crystal & space group & functional & result \\
\hline
CsAlSi & P4/nmm & r2SCAN+rVV10 & average Bader volume per Cs atom 36.6 Å^3; average Bader volume per Al atom 9.7 Å^3; average Bader volume per Si atom 37.7 Å^3 \\
Y$_{3}$RuPd$_{2}$ & P4/mmm & DFT-r2SCAN & average Bader volume per Y atom 15.1 Å^3; average Bader volume per Ru atom 26.3 Å^3; average Bader volume per Pd atom 26.4 Å^3 \\
Eu$_{2}$BiS$_{4}$ & Pnma & DFT-r2SCAN & average Bader volume per Eu atom 18.8 Å^3; average Bader volume per Bi atom 21.9 Å^3; average Bader volume per S atom 27.9 Å^3 \\
ScPuSe$_{2}$ & R$\bar{3}$m & DFT-r2SCAN & average Bader volume per Sc atom 11.4 Å^3; average Bader volume per Pu atom 22.6 Å^3; average Bader volume per Se atom 28.7 Å^3 \\
Ba4As2O & Cmce & r2SCAN+rVV10 & average Bader volume per Ba atom 28.8 Å^3; average Bader volume per As atom 48.4 Å^3; average Bader volume per O atom 16.0 Å^3 \\
BiFe$_{2}$CmO$_{6}$ & Pmc2$_{1}$ & r2SCAN+U & average Bader volume per Bi atom 16.6 Å^3; average Bader volume per Fe atom 7.4 Å^3; average Bader volume of Cm 16.2 Å^3; average Bader volume per O atom 12.0 Å^3 \\
SrLuCuSe$_{2}$S & Cmcm & DFT-r2SCAN & average Bader volume per Sr atom 18.9 Å^3; average Bader volume per Lu atom 13.9 Å^3; average Bader volume per Cu atom 13.6 Å^3; average Bader volume per Se atom 31.7 Å^3; average Bader volume per S atom 25.7 Å^3 \\
Li5US5 & C2/m & DFT-r2SCAN & average Bader volume per Li atom 4.0 Å^3; average Bader volume per U atom 17.8 Å^3; average Bader volume per S atom 34.9 Å^3 \\
K$_{2}$ErBiTe$_{4}$ & P2/m & r2SCAN+rVV10 & average Bader volume per K atom 22.5 Å^3; average Bader volume per Er atom 17.3 Å^3; average Bader volume per Bi atom 26.2 Å^3; average Bader volume per Te atom 48.6 Å^3 \\
Sc$_{4}$Ni$_{3}$Au & R$\bar{3}$m & DFT-r2SCAN & average Bader volume per Sc atom 10.9 Å^3; average Bader volume per Ni atom 20.7 Å^3; average Bader volume per Au atom 27.3 Å^3 \\
CuMn2CrO6 & P1 & r2SCAN+U & average Bader volume per Cu atom 9.1 Å^3; average Bader volume per Mn atom 7.4 Å^3; average Bader volume per Cr atom 7.5 Å^3; average Bader volume per O atom 11.2 Å^3 \\
CsTbS2 & R-3m & r2SCAN+rVV10 & average Bader volume per Cs atom 35.0 Å^3; average Bader volume per Tb atom 16.4 Å^3; average Bader volume per S atom 32.0 Å^3 \\
KTlSiTe$_{2}$S & C2/m & r2SCAN+rVV10 & average Bader volume per K atom 23.0 Å^3; average Bader volume per Tl atom 32.7 Å^3; average Bader volume per Si atom 11.2 Å^3; average Bader volume per Te atom 47.2 Å^3; average Bader volume per S atom 33.4 Å^3 \\
Ti3RhPtIn3 & P-6 & DFT-r2SCAN & average Bader volume per Ti atom 10.9 Å^3; average Bader volume per Rh atom 21.3 Å^3; average Bader volume per Pt atom 23.3 Å^3; average Bader volume per In atom 21.8 Å^3 \\
thallium formate & Pnna & DFT-r2SCAN & average Bader volume per Tl atom 32.0 Å^3; average Bader volume per H atom 6.8 Å^3; average Bader volume per C atom 6.3 Å^3; average Bader volume per O atom 16.4 Å^3 \\
ZrFeSi$_{2}$ & Cmce & DFT-r2SCAN & average Bader volume per Zr atom 13.4 Å^3; average Bader volume per Fe atom 12.1 Å^3; average Bader volume per Si atom 16.0 Å^3 \\